Formula & System & Functional & Remark & Shift of the top interface's electron barrier from the stoichiometric interface's [eV] \\
\hline
a shorted capacitor of polar (Pca21) Hf0.5Zr0.5O2 (001) between RuAl(110) electrodes & 8 cation planes thick, ordered alloy, CsCl-type RuAl strained to fit the film, abrupt single-domain model, polarization counted from cubic fluorite, with 1/2 O added and 1/2 H added for each outermost cation at its top interface, polarized toward the top interface & RPBE on r2SCAN+rVV10 geometries & not checked against measurements & 0.18 \\
a shorted capacitor of polar (Pca21) HfO2 (001) between Mo(110) electrodes & 8 cation planes thick, bcc Mo strained to fit the film, abrupt single-domain model, polarization counted from cubic fluorite, with 1/2 H added for each outermost cation at its top interface, polarized away from the top interface & TASK on r2SCAN+rVV10 geometries & not checked against measurements & -0.13 \\
wurtzite Al$_{0.67}$Sc$_{0.33}$N(0001) capacitor with short-circuited Mo(110) electrodes & 8 cation planes thick, ordered alloy with zigzag chains of the rarer cation, bcc Mo strained to fit the film, single domain, with In in place of all the outermost cations at its top interface, polarized away from the top interface & r2SCAN+rVV10 & not checked against measurements; an interface reacted & 0.42 \\
TiN/o-Hf$_{0.5}$Zr$_{0.5}$O$_{2}$/TiN stack in short circuit ((001)-oriented Pca2_1 film, N-terminated (111) electrodes) & t = 8 cation layers, ordered alloy, B1 TiN strain-matched to the film, abrupt monodomain model, P = 0 for cubic fluorite, 1/2 excess O per outermost cation at the top interface, P pointing from top to bottom & TASK on r2SCAN+rVV10 geometries & not checked against measurements; an electrode reconstructed; an electrode reconstructed in the reference capacitor & 0.47 \\